Crystal & Symmetry & Case & Theory & Remark & Result \\
\hline
RuTi3Zr2N6 & C2/m, monoclinic & C replacing N (site 1 of 2), 16.7% C & mBEEF & - & electronic DOS in a window of about ±0.4 eV centered on the Fermi energy 0.502 states/eV per atom \\
IrGe4 & P3121, trigonal & Sn replacing Ir, 1 in 6 & r2SCAN+SOC & - & electronic DOS in a window of about ±0.4 eV centered on the Fermi energy 0.281 states/eV per atom \\
CuRhHf4 & P4/mmm, tetragonal & neutral Hf vacancy defect (next to 4 Cu and 9 Hf), 24-atom cell & r2SCAN & - & electronic DOS in a window of about ±0.4 eV centered on the Fermi energy 0.828 states/eV per atom \\
Al3Pd4La & C2/m, monoclinic & - & mBEEF & - & electronic DOS in a window of about ±0.4 eV centered on the Fermi energy 0.448 states/eV per atom \\
Nb2Mn3Ge & P63/mmc & - & HSE06 & doubtful: the cells may be in different spin or electronic states, so their differences needn't come from the stated change & electronic DOS in a window of about ±0.4 eV centered on the Fermi energy 0.607 states/eV per atom; electron spin polarization in an energy window around E_F 13.06 % \\
NbMoS2Se2 & Imm2 & neutral Se vacancy (next to 3 Mo), 24-atom cell & HSE06 & - & electronic DOS in a window of about ±0.4 eV centered on the Fermi energy 0.299 states/eV per atom \\
AlCo6Ta & P-6m2, hexagonal & neutral H in an interstitial position, 24-atom cell & HSE06 & - & electronic DOS in a window of about ±0.4 eV centered on the Fermi energy 0.215 states/eV per atom; electron spin polarization in an energy window around E_F 0.69 %; cell spin magnetic moment 25.08 μ_B; max. atomic spin moment m_s 1.694 μ_B \\
AlW5N6 & P3m1, trigonal & - & PBEsol & - & electronic DOS in a window of about ±0.4 eV centered on the Fermi energy 0.555 states/eV per atom \\
Nb3Au2 & I4/mmm & Ge substituting for Au, 1 in 10 & HSE06 & - & electronic DOS in a window of about ±0.4 eV centered on the Fermi energy 0.447 states/eV per atom \\
L21 AlFeCo2 & - & Cd replacing Al, 1 in 8 & HSE06 & doubtful: the cells may be in different spin or electronic states, so their differences needn't come from the stated change & electronic DOS in a window of about ±0.4 eV centered on the Fermi energy 0.272 states/eV per atom; electron spin polarization in an energy window around E_F -1.37 %; cell spin magnetic moment 45.04 μ_B \\
MoWTa2S8 & Imm2, orthorhombic & O replacing S (site 3 of 4), 1 in 16 & r2SCAN+D3(BJ) & - & electronic DOS in a window of about ±0.4 eV centered on the Fermi energy 0.284 states/eV per atom \\
1T-VS2 & P-3m1 & Te substituting for V, 1 in 9 & HSE06+D3(BJ) & - & electronic DOS in a window of about ±0.4 eV centered on the Fermi energy 0.129 states/eV per atom; electron spin polarization in an energy window around E_F 55.98 %; cell spin magnetic moment 8.044 μ_B; max. atomic spin moment m_s 1.841 μ_B \\
CrTiAs & P-62m, hexagonal & neutral As-on-Ti antisite, 27-atom cell & SOGGA & - & electronic DOS in a window of about ±0.4 eV centered on the Fermi energy 0.771 states/eV per atom; electron spin polarization in an energy window around E_F -7.32 %; cell spin magnetic moment 4.564 μ_B; max. atomic spin moment m_s 1.368 μ_B \\
hexagonal Ta2N & P-31m, trigonal & - & r2SCAN+rVV10 & - & electronic DOS in a window of about ±0.4 eV centered on the Fermi energy 0.349 states/eV per atom \\
CuO & P42/mmc & Ge substituting for Cu, 1 in 16 & PBEsol & - & electronic DOS in a window of about ±0.4 eV centered on the Fermi energy 0.580 states/eV per atom \\
RhZr6Sb2 & P31m, trigonal & neutral Zr vacancy defect (13-fold site), 27-atom cell & r2SCAN & - & electronic DOS in a window of about ±0.4 eV centered on the Fermi energy 0.874 states/eV per atom \\